First-principles data

With DFT (PBEsol), we obtain for ordered Zn0.4Cd0.6S0.8Te0.2 (I-4m2) a density of 5.001 g/cm³, a mean distance to the nearest neighbour of 2.452 Å, a lattice constant a of 4.074 Å, a lattice constant c of 28.96 Å and a mean distance from the Zn site to its 4 nearest neighbours of 2.365 Å.
Calculations on ordered YGa0.5Al0.5N2 (P3m1) (under an applied pressure of 3 GPa) with HSE06@PBE yield a calculated smallest direct gap of 2.651 eV.
Calculations on NbMo2N3 (P-6m2) with PET-MAD-S 1.6 (machine-learned potential) (remark: without LO-TO splitting) yield a top optical phonon of 550 cm-1.
Calculations on Ni3Au3Sn2 (Pm) with DFT (PBEsol) (remark: doubtful: the average over energy may be far from the value at the Fermi level itself, and can even change the other way) yield a density of states within about 0.2 eV of the Fermi level of 0.514 states/eV per atom.